Simulation summary

1. AlN(0001) at 0.75 monolayer F coverage (per outermost Al atom), etch step *AlF2 + *N + HF(g) + H2O(g) → *AlF2-F + *N-H + H2O(g) (HF splitting its H-F bond over AlF2 and N, with H2O as the proton's relay), supercell cross-section 1.00 nm²: r2SCAN+rVV10 (remark: not checked against measurements; a barrierless path may exist; a higher saddle may lie on the way; a lower path may exist; other bonds change too; the polar slab has an unscreened field; the saddle covers only a later part of the step) largest forward energy span between any two states of the reaction profile, including desorption 3.86 eV
2. amorphous Ga-Zn mixed oxide with a molar Ga-to-Zn ratio of 1:2, O atom (bonded to 2 Ga and 1 Zn; 3.42 Å from the defect) at an O vacancy (charge +2; the missing O was bonded to 3 Zn; nearest metals Zn at 1.8 Å, Zn at 1.9 Å, Ga at 3.0 Å, Ga at 3.1 Å and Ga at 3.2 Å): r²SCAN (remark: such values missed their lab check; a learned potential made the glass; includes a lasting rearrangement of the glass) nuclear quadrupole coupling constant C_Q of ¹⁷O 5.26 MHz, quadrupolar asymmetry 0.67
3. SiH3CH3* → CH3* + SiH3* on Si-precovered (14.4 nm⁻²) Ru/Si-terminated CsCl-type RuSi(110), cell cross-section 0.97 nm^2: rev-vdW-DF2 (remark: this method missed its lab check on clean surfaces' barriers; it binds differently on the clean surface) TS energy shift, covered minus clean surface, gas-referenced 1.95 eV
4. Rh(111) at a terrace loading of 1.0 F/nm², etch step *RhF3 + *F → RhF4(g) (the Rh is an adatom, and takes F from the terrace), 0.99 nm^2 surface supercell: transition-state theory on rev-vdW-DF2//r2SCAN+rVV10 (remark: not checked against measurements; a higher saddle may lie on the way; its electronic state is in doubt; r2SCAN+rVV10's magnetism here may be an artefact; the initial surface has a lower form; the products lie above the transition state) log10[k(25 °C)/s⁻¹] for crossing the barrier 7.6, log10[k(250 °C)/s⁻¹] for crossing the barrier 10.0, log10[k(600 °C)/s⁻¹] for crossing the barrier 11.2
5. orthorhombic PdSi (palladium monosilicide) (Pnma), freestanding 1.68-nm-thick (100)-oriented thin film, 24 atomic planes, Si termination top and bottom, bulk-truncated d_12(Si–Pd) = 0.97 Å, 300 K, I ∥ [001]: RPBE on rescaled r2SCAN geometries (remark: not checked against measurements) ballistic-limit G/W (chemical potential shift Δμ = -0.2 eV) 7.10 G₀/nm, ballistic-limit G/W (chemical potential shift Δμ = -0.1 eV) 7.68 G₀/nm, ballistic-limit G/W (chemical potential shift Δμ = +0.1 eV) 6.59 G₀/nm, ballistic-limit G/W (chemical potential shift Δμ = +0.2 eV) 6.27 G₀/nm
6. gaseous RuOCl2(CO)2: ωB97M-V//ωB97X-D3(BJ) (remark: spin-contaminated; a ground state's spin is unsure) singlet–triplet splitting E(T) − E(S) 1.1 kJ mol⁻¹
7. cubic GaP (gallium phosphide) (F-43m), lattice P atom given an initial recoil energy, PKA bonded to 4 Ga, 144-atom supercell, T = 0 K, recoil about 3° off [111] and 68° from the direction to a bonded neighbor, impact parameter 2.0 Å with the Ga atom 4.0 Å ahead: r2SCAN molecular dynamics (remark: not checked against measurements; from the kinematics of one head-on collision with a free atom) lowest H ion impact energy that can deliver the threshold recoil for any residual damage 93.4 eV, lowest He ion impact energy that can deliver the threshold recoil for any residual damage 28.1 eV, lowest B ion impact energy that can deliver the threshold recoil for any residual damage 14.9 eV, lowest F ion impact energy that can deliver the threshold recoil for any residual damage 12.1 eV, lowest Ar ion impact energy that can deliver the threshold recoil for any residual damage 11.6 eV, lowest As ion impact energy that can deliver the threshold recoil for any residual damage 13.8 eV
8. reactant complex of the gas-phase oxidative addition Rh(EtCp)(CO) + SiH2Cl2 → Rh(SiH2Cl)(EtCp)Cl(CO), S = 0: ωB97X-D3(BJ) ΔS with respect to the free reactants at 298 K and 1 bar -177.2 J/(mol K), overall charge on the first reactant's atoms by Hirshfeld (stockholder) partitioning -0.09 e
9. surface-bound AlCl2F on aluminum-terminated NiAl(100): detailed balance with unit sticking on rev-vdW-DF2 (remark: this method missed its lab check on binding energies) log10 k_des(200 °C) in s⁻¹ -11.5, log10 k_des(300 °C) in s⁻¹ -6.6, log10 k_des(400 °C) in s⁻¹ -3.1
10. amorphous In-Zn oxide (In:Zn = 2:1), O atom (bonded to 4 In at 2.11 to 2.24 Å) (the higher in coupling of 2 such), defect-free, quenched sample 7: HSE06 on r2SCAN geometries (remark: such values missed their lab check; a learned potential made the glass) nuclear quadrupole coupling constant C_Q of ¹⁷O 3.62 MHz
11. amorphous In-Zn mixed oxide with a molar In-to-Zn ratio of 5:1, O atom (bonded to 2 In and 2 Zn; 3.25 Å from the defect) at an O vacancy (charge +2; the missing O was bonded to 2 In and 2 Zn; nearest metals Zn at 2.3 Å, In at 2.4 Å, In at 2.4 Å, Zn at 2.7 Å and In at 3.8 Å): HSE06 on r2SCAN geometries (remark: such values missed their lab check; a learned potential made the glass) nuclear quadrupole coupling constant C_Q of ¹⁷O 1.48 MHz
12. galena (PbS) (Fm-3m), interstitial Ru: HSE (remark: a lower state may be missing; spin-orbit coupling matters here, and is left out; less sure for a partly filled d or f shell; a charge may not be stable; this method missed its lab check) (3+/2+) level relative to the valence band maximum 0.20 eV, (3+/2+) level's depth below the conduction band minimum 0.60 eV
13. amorphous Ga-Zn oxide (Ga:Zn = 1:5), O atom (bonded to 4 Zn; 3.67 Å from the defect) at an O vacancy (charge +2; the missing O was bonded to 1 Ga and 2 Zn; nearest metals Ga at 1.8 Å, Zn at 2.1 Å, Zn at 2.5 Å, Zn at 3.2 Å and Zn at 3.6 Å): LAK on r2SCAN geometries (remark: such values missed their lab check; a learned potential made the glass) nuclear quadrupole coupling constant C_Q of ¹⁷O 1.67 MHz
14. reaction IrCp(CO)* → Ir(CO)* + (Cp)* on Ir(211): harmonic transition-state theory on RPBE//rev-vdW-DF2 (remark: the barrier may be far too high, as the top wasn't joined to the reactant; no saddle, as the path falls straight to the products) log10(k_rev/s⁻¹) at 300 °C, per site at unit coverages 4.5
15. hexagonal ZnO (zinc oxide) (P63mc), wurtzite-type, equal biaxial tensile strain parallel to (10-10), out-of-plane lattice parameter optimized: HSE06 on r2SCAN geometries (remark: past the first instability in r2SCAN; on a coarse k-mesh that may miss the band edges) band-gap energy at the highest point of the r2SCAN stress–strain curve 1.58 eV
16. wurtzite GaN (P63mc), B on Ga's site next to interstitial F, charge 0, spin 1/2, about Cs symmetry, nucleus: Ga with 4 N at 1.90 to 1.96 Å, 4.41 Å from the atom with the most spin, mean of 2 alike: PBEsol on HSE06 geometries (remark: the isotropic part lacks core polarization) Fermi contact term for ⁶⁹Ga 25.9 MHz, ⁶⁹Ga anisotropic hyperfine parameter b (A∥ = a + 2b) 4.41 MHz
17. amorphous InGaZnO4 with 6.9 OH per nm², surface Zn atom (bonded to 3 O, and to O of the adsorbate; 0.8 Å below the adsorbate-free surface's top heavy atom) beside the adsorbed product of the step O-Sn(OMe)3* + H2O → O-Sn(OH)(OMe)2* + MeOH (earlier: Sn(OMe)4 monomer binds at O-H and loses OMe as MeOH), coverage 0.86 per nm²: HSE06 ΔSCF on r2SCAN+rVV10 geometries (remark: its lab check passed, but had no case like this; one small patch, and a learned potential made the glass; the surface is metastable, as it has a lower form; its calibration, in a metal, may not carry over; the product may have lower forms) E_B(Zn 2p3/2) (adsorbate-free surface E_vac = 0, calibrated to one experimental line) 1026.54 eV
18. Bi/Ru(0001) (single adatom): r2SCAN+rVV10 (remark: this method missed its lab check on metal adatoms) energy of adsorption from the free atom (negative for stable adsorption) -4.301 eV
19. N on Si's site with added H near the interface of pseudomorphic Si0.75Ge0.25 on Si(001), depth in Si0.75Ge0.25 = 7.9 Å, relative to interface 1: r²SCAN (remark: one site in one model; shallow levels aren't counted; the passivant doesn't stay bonded at the defect) equilibrium defect charge state across the full band gap of Si0.75Ge0.25 0.00 e
20. Si(111) with a full layer of F, one on each top Si atom, etch step (*Si)2SiF2 + Br(g) → (*Si)SiBrF2 + *Si• (Br• breaking the Si-Si back bond; once the site has reacted with 1 F2), 1.15 nm^2 surface supercell: RPBE//r2SCAN+rVV10 (remark: not checked against measurements; an adsorbed atom starts beneath the surface; the path was followed in a higher electronic state; without the halogen atom's spin-orbit coupling) energy of reaction, separated reactants to product -1.29 eV
21. amorphous In-Ga mixed oxide with a molar In-to-Ga ratio of 1:5, O atom (bonded to 1 In and 2 Ga; 3.09 Å from the defect) at an O vacancy (charge +2; the missing O was bonded to 1 In and 2 Ga; nearest metals Ga at 2.2 Å, Ga at 2.4 Å, Ga at 2.8 Å, Ga at 2.8 Å and In at 2.9 Å): r²SCAN (remark: not checked against measurements; a learned potential made the glass; without the cell's charged background, about 0.2 eV higher per unit of positive charge; with the core hole its sign may differ) O 1s binding energy shift in the initial-state approximation, relative to the O mean in the pristine film -0.50 eV, O 1s binding energy shift without final-state effects, relative to the same atom in the absence of the defect 0.21 eV
22. zinc-blende GaSb (F-43m), Sb on Ga's site, net spin 0 μB at charge +2 and 1 μB at charge +1: HSE06 + one-dimensional multiphonon theory (remark: from an extrapolated curve; other routes probably dominate; such values missed their lab check badly, and real capture can be far faster) electron capture cross section by direct multiphonon emission at 300 K for the defect in charge state +2 4.9e-18 cm², electron capture cross section by direct multiphonon emission at 150 K for the defect in charge state +2 7.8e-20 cm², electron capture cross section by direct multiphonon emission at 450 K for the defect in charge state +2 5.2e-17 cm², electron trapping coefficient at 300 K via direct multiphonon emission, trap charge state +2 prior to capture 3.1e-10 cm³/s, activation energy of the electron capture cross-section near 300 K, charge state +2 0.16 eV
23. reaction of [Ta(C5H7O2)(OH)4] with C5H8O2 in water to give [TaO(C5H7O2)2(OH)] and 2 H2O, ligand, in any protonation state: acetylacetonate: PBE0-D3(BJ)/SMD//B3LYP-D4 with 12 explicit outer waters (remark: not checked against measurements, and ωB97M-V/SMD's mean absolute error on binding constants is 2.5 log units) base-10 logarithm of the equilibrium constant at 25 °C 3.7
24. BiSbTe3 (P2/m), Nb on Bi's site, an ordered alloy: r2SCAN+rVV10 with HSE06 band edges (remark: an unsure finite-size correction; a charge may not be stable; this method missed its lab check on levels) ZPL position for hole capture by a center of charge 0 0.33 eV, lattice reorganization energy λ (h⁺ capture, initial q = 0) 0.10 eV, spectral width of the emission at T = 300 K (h⁺ capture, initial q = 0) 0.17 eV